Computed values

Calculations on a neutral Zr-on-Y antisite in YZrN2 (space group P4/mmm) (32-atom cell) with HSE06 yield a density of states within about 0.4 eV of the Fermi energy of 0.215 states/eV per atom.